DFT results

When Pt2MnGa (Fm-3m) (keeping the Co2MnGa lattice) is calculated with r²SCAN, the D(E) averaged from about 0.2 eV below to about 0.2 eV above EF is 0.414 states/eV per atom, the average vF is 6.646 10⁵ m/s, the near-EF spin polarization is -25.49 % and the maximum site-projected spin moment is 3.497 μ_B.